First-principles data

Si0.5Ge0.5(100)(2×1) with two Cl per dimer (one on each atom), etch step (*GeCl)(*Si)2SiCl + HCl(g) → (*GeCl)(*Si)SiCl2 + *SiH (HCl breaking the Si-Si back bond), Si site with initial bond lengths Si–Cl 2.05 Å, Si–Si 2.34 and 2.36 Å, Si–Ge 2.47 Å, cleavage of the 2.36 Å bond, 1.22 nm² surface cell
functional: HSE06-D3(BJ)//r2SCAN+rVV10
remark: not checked against measurements; one random arrangement of the alloy
E_ads = E(surface + reactant) − E(surface) − E(reactant): -0.17 eV
product energy relative to the separated reactants: 0.02 eV

amorphous SiO2 with a surface F coverage of 4.1 nm⁻², etch step (*O)SiF3 + NF3(g) → *ONF2 + SiF4(g) (NF3 breaking the last Si-O back bond; once the site has reacted with 1 HF), Si site with initial Si-F bond lengths of 1.56, 1.57 and 1.57 Å and Si-O of 1.61 Å, cleavage of the 1.61 Å bond, 1.45 nm² surface cell
functional: HSE06-D3(BJ)//r2SCAN+rVV10 with a CCSD(T) cluster correction
remark: not checked against measurements; one patch of a glass that a learned potential made; one site of one small amorphous model; the surface is metastable, as it has a lower form
E_ads = E(surface + reactant) − E(surface) − E(reactant): -0.12 eV
E_rxn (non-interacting products minus non-interacting reactants): -0.17 eV
E(adsorbed products) − E(separated reactants): -0.46 eV

otherwise H-covered GaN(0001) surface at +3.0% biaxial in-plane strain, reaction NH3(g) + CH3* → NH2* + CH4(g) (exchange with a surface group; the molecule's H atom bonds to the surface group's C atom, and the rest of the molecule stays on the surface) at a surface Ga atom, 3/4 ML H, with an H-terminated Ga neighbour, 1.11 nm² supercell
functional: RPBE//r2SCAN+rVV10
remark: not checked against measurements
adsorption energy before reaction, E(adsorbed) − E(separated): -1.13 eV
reaction energy with both reactants and products at infinite separation: -0.47 eV
reaction energy to the adsorbed product state, referenced to the separated reactants, before desorption: -0.06 eV
desorption energy of the gaseous product: -0.42 eV

β-Si3N4(0001) with 6.0 Cl and 6.0 NH per nm², etch step (*N)2(*NH)SiCl + Cl2(g) → (*N)(*NH)SiCl2 + *NCl (Cl2 breaking the Si-N back bond (to *N)), 1.50 nm² cell
functional: r2SCAN+rVV10
remark: not checked against measurements
E_ads of the reactant prior to reaction (more negative = stronger binding): -0.19 eV
reaction energy relative to the separated reactants: 2.81 eV